Pt(CH3)2(CO)2 adsorbate on PtSi(011) with Si termination, indexed with axes b < a < c by rev-vdW-DF2 => shortest bond from adsorbate Pt to surface Si 2.36 Å, shortest bond from adsorbate C to surface Si 2.02 Å, longest Pt-C bond length within the adsorbate 2.18 Å, longest C-O bond length within the adsorbate 1.19 Å